The band of the Si-O stretch of OH bonded to Si (the lower in wavenumber of 2 such; one mode per cell) at the reacting site after the step O-H* + SiMe2(NMe2)2 → O-SiMe(NMe2)2* + CH4 on amorphous SiO2 with 4.1 OH per nm² (1.5 nm² cell) was studied in rev-vdW-DF2 (remark: not checked against measurements; one small patch, and a learned potential made the glass; the product may have lower forms), where its infrared band strength per cell for out-of-plane polarisation equals 4.7 km/mol.